crystal & case & theory & remark & result \\
\hline
hydroxylated MgO(111), with 13.1 bridging OH per nm² & band of the bend of OH bonded to three Mg (6 modes per cell) at the reacting site after the step O-H* + MoO2Cl2 → O-MoO2Cl* + HCl, supercell cross-section 0.9 nm² & PBEsol & such values missed their lab check in r2SCAN+rVV10; the product may have lower forms; less sure, as it couples to atoms that were held & harmonic wavenumber (intensity-weighted mean) 698 cm-1 \\
gas-phase dissociative electron attachment e⁻ + nBuSH → nPr⁻ + CH2SH & parent molecule: 1-butanethiol & B2GP-PLYP-D3(BJ)//ωB97X-D3(BJ) & not checked against measurements & thermochemical threshold energy at 0 K 3.54 eV \\
a-SiO_x with x = 1.75 (simulation cell: Si$_{40}$O$_{70}$) & reaction Si-O + NH3 → Si-NH2 + H-O of one molecule with one Si-O bond, minimum from a search over such bonds & r2SCAN on r2SCAN+rVV10 geometries & the same calculation in r2SCAN+rVV10 missed its lab check on reaction energies; the glass is a bond-switching model & reaction energy (from the free gas and the empty glass, negative if favourable) 0.00 eV \\
aqueous conversion of [Sb(H2SiO4)(OH)2(H2O)]⁻ (seesaw, singlet, ligand bound by 1 O, protonated at O ×2) to [Sb(H2SiO4)(OH)2]⁻ (trigonal pyramidal, singlet, ligand bound by 1 O, protonated at O ×2) & balanced by liquid water; ligand, in any protonation state: silicate & PBE0-D3(BJ)/SMD//B3LYP-D4 with no outer waters & not checked against measurements & standard Gibbs energy change at 25 °C 1.6 kJ/mol \\
pair of neutral Ag and Cs atoms in vacuum & lowest state found, E(AB) − E(A) − E(B) & scalar-relativistic CCSD(T) & not checked against measurements & interaction energy (1 Å apart) 292.3 eV; interaction energy (1.1 Å apart) 185.1 eV; interaction energy (1.2 Å apart) 118.7 eV; interaction energy (1.3 Å apart) 77.30 eV; interaction energy (1.4 Å apart) 50.95 eV; interaction energy (1.5 Å apart) 33.82 eV \\
β-Si$_3$N$_4$ & boron-on-silicon substitution (BSi), charge 0, spin 1/2, about Cs symmetry, nucleus: Si with 4 N at 1.73 to 1.76 Å, 3.25 Å from the atom with the most spin, mean of 2 alike & PBEsol on HSE06 geometries & the isotropic part lacks core polarization & isotropic ²⁹Si hyperfine coupling a 4.57 MHz; axial ²⁹Si hyperfine coupling b (A∥ = a + 2b) -0.39 MHz \\
glassy InGaZnO$_4$ & Ga atom (bonded to 4 O; 3.61 Å from the defect) at an O vacancy (charge 0; the missing O was bonded to 2 In, 1 Ga and 1 Zn; nearest metals In at 1.9 Å, Zn at 2.0 Å, Ga at 2.0 Å, In at 2.1 Å and Zn at 3.3 Å) & r²SCAN & such values missed their lab check; a learned potential made the glass & quadrupole coupling C_Q of ⁷¹Ga 14.4 MHz; field-gradient asymmetry η 0.82 \\
gaseous c-C4F8O & name: octafluorotetrahydrofuran & ωB97M-V//ωB97X-D3(BJ) & probably too low, as the hole spreads too widely & vertical ionization energy 12.70 eV \\